crystal  symmetry  system  method  result
orthorhombic N6OSb4  Pnnm  -  DFT-HSE06  calculated energy gap 2.43 eV
Ti2VIr2CoAl2  I-4  -  PBEsol+DMFT  max. long-lived d moment (PM state) 2.243 μB; max. d-shell μ_inst 2.707 μB
rhombohedral AsGaIn4P4  R3m  -  PET-OMat-S (machine-learned potential)  heat of formation -0.25 eV/atom
orthorhombic CuPt5  Cmmm  in the unit cell of Pt5Au  DFT-r2SCAN  average nearest-neighbor distance ⟨dNN⟩ 2.765 Å; mean Cu-site bond distance (CN = 12) 2.789 Å
rhombohedral CaF6Ni  R-3  -  HSE12s  calculated energy gap 4.95 eV
trigonal CoFe3IrPd  P3m1  -  DFT (LDA)  mean atomic volume 11.9 Å3/atom
chalcopyrite BCuSe2  -  -  SCAN  me* 0.42 mₑ
monoclinic Ge3SSeTe  C2/c  -  DFT-PBEsol  mean atomic volume 22.1 Å3/atom